a collision-limit estimate on ωB97M(2)//PBE0-D3(BJ) predicts that the gas-phase reaction Ti(NMe2)3(acac) → Ti(NMe2)3 + acac (acac: acetylacetonato) (remark: not checked against measurements) has an upper-bound log10 k(p→∞) at 200 °C, with k in s⁻¹ of -28.3, an upper-bound log10 k(p→∞) at 300 °C, with k in s⁻¹ of -19.7 and an upper-bound log10 k(p→∞) at 400 °C, with k in s⁻¹ of -13.7.
a collision-limit estimate on ωB97M(2)//PBE0-D3(BJ) gives the gas-phase reaction LaI2 → LaI + I (remark: not checked against measurements; a ground state's spin is unsure) an upper-bound log10 k(p→∞) at 200 °C, with k in s⁻¹ of -25.5, an upper-bound log10 k(p→∞) at 300 °C, with k in s⁻¹ of -18.4 and an upper-bound log10 k(p→∞) at 400 °C, with k in s⁻¹ of -13.4.